| crystal | symmetry | method | remark | CBM effective mass [mₑ] |
|---|---|---|---|---|
| C$_{4}$H$_{8}$Cl$_{2}$N$_{8}$Zn | P2$_{1}$/c | PBEsol+D3 | doubtful | 2.62 |
| S | Cmcm | r2SCAN+D3(BJ) | - | 0.31 |